Calculated properties

At the HSE06 on r2SCAN geometries level, an O atom (bonded to 2 In and 1 Zn; 3.81 Å from the defect) at interstitial H (charge +1; as a hydroxyl; nearest metals In at 2.4 Å, In at 2.6 Å, Zn at 2.8 Å, Zn at 2.8 Å and Ga at 2.8 Å) in InGaZnO4 quenched into the amorphous state at 270 K ps⁻¹ (remark: such values missed their lab check; a learned potential made the glass) shows a ¹⁷O quadrupolar coupling constant C_Q of 5.85 MHz.